Computed values

Crystal & Symmetry & Method & Formation energy from the elements [eV per atom] \\
\hline
ordered CdTe0.2Se0.8 & #156 & r²SCAN+rVV10 & -0.67 \\
SrAgO2 & #12 & hybrid DFT (HSE06) & -1.43 \\
NaLa2IrO6 & P21/c & DFT (r2SCAN) & -2.51 \\
Mg2CdS3 & #36 & hybrid DFT (HSE06) & -1.31 \\
LiHf3As4 & P2/c & DFT (r2SCAN) & -1.07 \\
ScVO3 & #73 & DFT (r2SCAN) & -3.25 \\
TiAl8C7 & #166 & DFT (r2SCAN) & -0.28 \\
Y2MgTe & Cmcm & r²SCAN+rVV10 & -0.79 \\
AgCu2PSe4 & I-42m & DFT (r2SCAN) & -0.19 \\
BiGa2Se4 & #126 & DFT (r2SCAN) & -0.64 \\
Y2Ge2O7 & #2 & DFT (r2SCAN) & -2.82 \\
Ca4Mn2O7 & Cmce & DFT (r2SCAN) & -2.82 \\